Calculations on a Ga atom (bonded to 5 O; 2.63 Å from the defect) at interstitial H (charge +1; as a hydroxyl; nearest metals Ga at 2.3 Å, Zn at 2.3 Å, Ga at 2.6 Å, Ga at 2.7 Å and Ga at 2.8 Å) in amorphous oxide of Ga and Zn in the atomic ratio 5:1 with HSE06 on r²SCAN geometries (remark: such values missed their lab check; a learned potential made the glass; includes a lasting rearrangement of the glass) yield a ⁷¹Ga quadrupole coupling constant (C_Q) of -26.0 MHz.
Calculations on a Ga atom (bonded to 5 O; 3.62 Å from the defect) at an O vacancy with one H 3.0 Å away (charge -1; as H on metal; the missing O was bonded to 3 Ga; the metals nearest to the vacant site are Ga at 1.0 Å, Ga at 1.8 Å, Ga at 2.5 Å, Ga at 3.0 Å and Ga at 3.2 Å) in amorphous Ga2O3 with LAK on r²SCAN geometries (remark: such values missed their lab check; a learned potential made the glass; metals trap two of the electrons; includes a lasting rearrangement of the glass; the sign means little, as η is near 1) yield a ⁷¹Ga quadrupole coupling constant (C_Q) of 12.6 MHz.
With LAK on r²SCAN geometries, we obtain for a Ga atom (bonded to 6 O; to 5 O without the defect; 3.27 Å from the defect) at an O vacancy holding one H (charge -1; as H on metal; the missing O was bonded to 3 Ga; nearest metals Ga at 1.9 Å, Ga at 2.1 Å, Ga at 2.2 Å, Ga at 3.2 Å and Ga at 3.3 Å) in amorphous oxide of In and Ga in the atomic ratio 1:5 (remark: such values missed their lab check; a learned potential made the glass; metals trap two of the electrons, and in HSE06 such forms are almost never as stable as charge +1) a ⁷¹Ga quadrupole coupling constant (C_Q) of -14.7 MHz.
Calculations on a Ga atom (bonded to 4 O; to 5 O without the defect; 2.35 Å from the defect) at an O vacancy (charge 0; the missing O was bonded to 2 In and 2 Ga; nearest metals Ga at 1.7 Å, In at 2.3 Å, Ga at 2.4 Å, In at 2.5 Å and Ga at 3.5 Å) in amorphous oxide of In and Ga in the atomic ratio 3:1 with LAK on r²SCAN geometries (remark: such values missed their lab check; a learned potential made the glass; the structure isn't a minimum in HSE06; it may ionize in a larger cell) yield a ⁷¹Ga quadrupole coupling constant (C_Q) of 16.0 MHz.
With HSE06 on r²SCAN geometries, we obtain for a Ga atom (bonded to 4 O; 3.64 Å from the defect) at interstitial H (charge +1; as a hydroxyl; nearest metals Zn at 2.3 Å, Zn at 2.4 Å, Zn at 2.5 Å, Zn at 2.6 Å and In at 2.8 Å) in non-crystalline In–Ga–Zn oxide with [In]:[Ga]:[Zn] = 1:3:6 (remark: such values missed their lab check; a learned potential made the glass; includes a lasting rearrangement of the glass) a ⁷¹Ga quadrupole coupling constant (C_Q) of 19.0 MHz.
With LAK on r²SCAN geometries, we obtain for a Ga atom (bonded to 4 O; 3.72 Å from the defect) at an O vacancy holding one H (charge +1; as H on metal; the missing O was bonded to 4 Zn; nearest metals Zn at 1.6 Å, Zn at 2.0 Å, Zn at 2.1 Å, Zn at 2.9 Å and Zn at 3.5 Å) in amorphous Ga-Zn oxide (Ga:Zn = 1:5) (remark: such values missed their lab check; a learned potential made the glass) a ⁷¹Ga quadrupole coupling constant (C_Q) of 7.8 MHz.
Calculations on a Ga atom (bonded to 4 O; 3.84 Å from the defect) at an O vacancy holding two H (charge +2; as one H on metal and a hydroxyl; the missing O was bonded to 1 In, 1 Ga and 1 Zn; nearest metals Ga at 2.0 Å, In at 2.2 Å, Zn at 2.2 Å, Ga at 3.2 Å and Ga at 3.8 Å) in non-crystalline In–Ga–Zn oxide with [In]:[Ga]:[Zn] = 1:4:1 with r²SCAN (remark: such values missed their lab check; a learned potential made the glass) yield a ⁷¹Ga quadrupole coupling constant (C_Q) of 9.8 MHz and a quadrupolar asymmetry parameter ηQ of 0.55.
With HSE06 on r²SCAN geometries, we obtain for a Ga atom (bonded to 4 O; 3.90 Å from the defect) at an O vacancy with one H 2.2 Å away (charge -1; as H on metal; the missing O was bonded to 2 Ga and 1 Zn; the metals nearest to the vacant site are Ga at 1.2 Å, Zn at 1.9 Å, Ga at 2.4 Å, Ga at 2.7 Å and Zn at 3.1 Å) in amorphous oxide of Ga and Zn in the atomic ratio 2:1 (remark: such values missed their lab check; a learned potential made the glass; metals trap two of the electrons) a ⁷¹Ga quadrupole coupling constant (C_Q) of 27.6 MHz.
Calculations on a Ga atom (bonded to 4 O at 1.79 to 1.88 Å) in non-crystalline In–Ga–Zn oxide with [In]:[Ga]:[Zn] = 1:2:1 (defect-free, quenched sample 5) with HSE06 on r²SCAN geometries (remark: such values missed their lab check; a learned potential made the glass) yield a ⁷¹Ga quadrupole coupling constant (C_Q) of -22.0 MHz.
Calculations on a Ga atom (bonded to 4 O; 3.08 Å from the defect) at an O vacancy holding one H (charge -1; as H on metal; the missing O was bonded to 1 In, 2 Ga and 1 Zn; nearest metals In at 1.6 Å, Ga at 2.0 Å, Ga at 2.1 Å, Zn at 2.7 Å and Ga at 3.5 Å) in non-crystalline In–Ga–Zn oxide with [In]:[Ga]:[Zn] = 2:3:1 with HSE06 on r²SCAN geometries (remark: such values missed their lab check; a learned potential made the glass; it may ionize in a larger cell; metals trap two of the electrons, and in HSE06 such forms are almost never as stable as charge +1) yield a ⁷¹Ga quadrupole coupling constant (C_Q) of -14.1 MHz.
With HSE06 on r²SCAN geometries, we obtain for a Ga atom (bonded to 4 O; to 5 O without the defect; 2.19 Å from the defect) at an O vacancy (charge +2; the missing O was bonded to 3 Ga; nearest metals Ga at 2.0 Å, Ga at 2.2 Å, Ga at 2.3 Å, Ga at 3.2 Å and In at 3.5 Å) in amorphous In-Ga oxide (In:Ga = 1:1) (remark: such values missed their lab check; a learned potential made the glass) a ⁷¹Ga quadrupole coupling constant (C_Q) of 13.3 MHz.
With r²SCAN, we obtain for a Ga atom (neighbours O at 1.90, 1.98, 2.04 and 2.04 Å; H at 1.57 Å; nearest metal Ga at 3.12 Å; 1.57 Å from the defect) at an O vacancy holding two H (charge 0; as two H on metals; the missing O was bonded to 1 In and 2 Ga; nearest metals Ga at 2.0 Å, Ga at 2.2 Å, In at 2.3 Å, Ga at 2.8 Å and Ga at 3.5 Å) in amorphous oxide of In and Ga in the atomic ratio 1:2 (remark: such values missed their lab check; a learned potential made the glass) a ⁷¹Ga quadrupole coupling constant (C_Q) of -20.9 MHz and a quadrupolar asymmetry parameter ηQ of 0.39.
With HSE06 on r²SCAN geometries, we obtain for a Ga atom (bonded to 4 O; 3.53 Å from the defect) at an O vacancy holding one H (charge -1; as H on metal; the missing O was bonded to 2 In and 2 Zn; nearest metals In at 1.7 Å, Zn at 1.9 Å, In at 2.1 Å, Zn at 2.4 Å and Ga at 3.4 Å) in InGaZnO4 quenched into the amorphous state at 3 K ps⁻¹ (remark: such values missed their lab check; a learned potential made the glass; it may ionize in a larger cell; metals trap two of the electrons, and in HSE06 such forms are almost never as stable as charge +1; the sign means little, as η is near 1) a ⁷¹Ga quadrupole coupling constant (C_Q) of -31.6 MHz.
With r²SCAN, we obtain for a Ga atom (bonded to 4 O; 3.41 Å from the defect) at interstitial H (charge -1; as a hydroxyl; nearest metals Zn at 2.5 Å, Zn at 2.6 Å, Zn at 3.0 Å, Ga at 3.0 Å and Zn at 3.2 Å) in amorphous oxide of Ga and Zn in the atomic ratio 1:1 (remark: such values missed their lab check; a learned potential made the glass; metals trap two of the electrons; the sign means little, as η is near 1) a ⁷¹Ga quadrupole coupling constant (C_Q) of -8.8 MHz and a quadrupolar asymmetry parameter ηQ of 0.99.
With r²SCAN, we obtain for a Ga atom (bonded to 4 O; 2.37 Å from the defect) at interstitial H (charge -1; as a hydroxyl; nearest metals Ga at 2.3 Å, Ga at 2.4 Å, In at 2.8 Å, In at 2.8 Å and Zn at 2.9 Å) in non-crystalline In–Ga–Zn oxide with [In]:[Ga]:[Zn] = 1:1:2 (remark: such values missed their lab check; a learned potential made the glass; it may ionize in a larger cell; metals trap two of the electrons, and in HSE06 such forms are almost never as stable as charge +1; includes a lasting rearrangement of the glass; the sign means little, as η is near 1) a ⁷¹Ga quadrupole coupling constant (C_Q) of -11.5 MHz and a quadrupolar asymmetry parameter ηQ of 0.90.
With HSE06 on r²SCAN geometries, we obtain for a Ga atom (bonded to 5 O; 3.43 Å from the defect) at interstitial H (charge +1; as a hydroxyl; nearest metals Zn at 2.5 Å, Zn at 2.5 Å, Zn at 2.5 Å, Zn at 2.8 Å and Zn at 2.8 Å) in amorphous oxide of Ga and Zn in the atomic ratio 1:2 (remark: such values missed their lab check; a learned potential made the glass) a ⁷¹Ga quadrupole coupling constant (C_Q) of 16.6 MHz.
With r²SCAN, we obtain for a Ga atom (bonded to 5 O; 4.00 Å from the defect) at an O vacancy (charge 0; the missing O was bonded to 1 In, 1 Ga and 1 Zn; nearest metals Zn at 2.1 Å, In at 2.3 Å, Ga at 2.5 Å, Ga at 2.6 Å and Zn at 3.2 Å) in non-crystalline In–Ga–Zn oxide with [In]:[Ga]:[Zn] = 3:2:1 (remark: such values missed their lab check; a learned potential made the glass; the sign means little, as η is near 1) a ⁷¹Ga quadrupole coupling constant (C_Q) of -15.1 MHz and a quadrupolar asymmetry parameter ηQ of 0.90.